According to r2SCAN, CrRhAs in P6̄2m has an Im ε_inter at ħω = 0.5 eV of 50, an Im ε_inter at ħω = 0.75 eV of 32, an Im ε_inter at ħω = 1 eV of 28, an Im ε_inter at ħω = 1.25 eV of 29, an Im ε_inter at ħω = 1.5 eV of 25 and an Im ε_inter at ħω = 2 eV of 20.